Calculated properties

Hf2O3Se (space group C2/m) by r2SCAN+rVV10 → net moment 0.0 μB per atom
Ga4O5 (space group P21) by r²SCAN → density 5.61 g/cm³, energy above competing phases 31 meV/atom, cohesive energy 4.75 eV/atom
majindeite (Mg2Mo3O8) by r2SCAN+U → shear modulus 85 GPa, Young's modulus 219 GPa
Sc2O3 (space group R-3c) by HSE → calculated least direct gap 6.18 eV [experimental value: Sc2O3 (Ia-3): band gap 5.7 eV]
NO2 (space group P-1), (001) surface by r2SCAN+rVV10 → ionization potential 7.0 eV
ScMoN2 (space group P-1, triclinic) by r²SCAN → net moment 0.0 μB per atom
Zr2SnSe5 (space group Cm) by r2SCAN+rVV10 → bulk modulus 31 GPa
PON (space group Cmcm, orthorhombic) by DD-r2SCANH → calculated band gap 2.4 eV
Ti5N4 (space group I4/m, tetragonal) by r²SCAN → volume 10 Å³ per atom
CaRu2O6 (space group P-31m, trigonal) by HSE → largest atomic moment 1.57 μB, magnetisation 0.00 T, lead of parallel spins over the best other order -88 meV per magnetic atom
LiV4O6 (space group Ia-3, cubic) by r²SCAN → density 4.66 g/cm³, cohesive energy 5.76 eV/atom
La2WO5 (space group P42/m) by r²SCAN → net moment 0.0 μB per atom
W4MnB4 (space group Immm, orthorhombic) by r²SCAN → energy of formation -0.4 eV per atom
MgRu3Sb3 (space group Ia-3d, cubic) by r2SCAN+rVV10 → energy of formation -0.1 eV per atom
CoNi2B (space group Pnma, orthorhombic), double counting: fixed, bands: r2scan, kelvin: 600 by r2SCAN+DMFT at 600 K with a fixed double counting, paramagnetic → paramagnet's gap by DMFT 0.0 eV, paramagnet's largest lasting local moment along one axis by DMFT 0.58 μB, largest instantaneous local moment along one axis by DMFT 1.49 μB
ZrTi2Nb (space group P-3m1, trigonal) by r²SCAN → largest atomic moment 0.75 μB, magnetisation 0.00 T, size of the spin polarisation at Fermi level 0.00 %
ZnAlPO (space group P2, monoclinic) by r2SCAN+rVV10 → calculated band gap 0.6 eV
TaFe3 (space group Cmcm, orthorhombic), (010) surface by r²SCAN → surface energy 2.5 J/m²
MnIr2B (space group R3m, rhombohedral) by r²SCAN → bulk modulus 246 GPa
SrCuMn2O5 (space group Pnma) by r²SCAN → density 5.44 g/cm³, energy above competing phases 91 meV/atom, cohesive energy 4.98 eV/atom
Mo2C (space group P-31m, trigonal), (11-21) surface by r²SCAN → surface energy 2.5 J/m²
Fe2TaSi (space group Fm-3m, cubic) by r2SCAN+rVV10 → volume 12 Å³ per atom
CoC (space group P3m1) by r2SCAN+rVV10 → density 6.24 g/cm³, energy above competing phases 67 meV/atom, cohesive energy 6.28 eV/atom, states at Fermi level 0.36 per eV per atom
VMoCoAgZnSi (space group P1, triclinic) by r²SCAN → volume 13 Å³ per atom
Ba3RuO6 (space group P21/c, monoclinic) by HSE → calculated least direct gap 1.36 eV
CoMnGaCrN4 (space group P3m1, trigonal) by r²SCAN → energy of formation -0.4 eV per atom
CuGe12Si16P3 (space group P1, triclinic) by r²SCAN → density 3.71 g/cm³, energy above competing phases 70 meV/atom, cohesive energy 4.21 eV/atom
Ba2Zn4Mn2As2Te5 (space group I-4m2) by HSE → calculated band gap 1.4 eV
CuCrTiO4 (space group C2221) by r2SCAN+U → net moment 0.4 μB per atom
Al3BC3 (space group Pnma, orthorhombic) by HSE → calculated least direct gap 2.65 eV
D03-ordered Fe3Co by r²SCAN → shear modulus 100 GPa, Young's modulus 258 GPa
CuTiO3 (space group P-1, triclinic) by r2SCAN+U → largest atomic moment 0.66 μB, magnetisation 0.00 T